Simulation summary

formula	space group	system	functional	shortest N-Rh distance [Å]
cubic rhodium	#225	substitutional-interstitial Al-N pair (Al on the Rh site), 108-site supercell, 4.27 Å apart, sharing 1 host neighbour, N beside 6 Rh	r2SCAN meta-GGA	2.00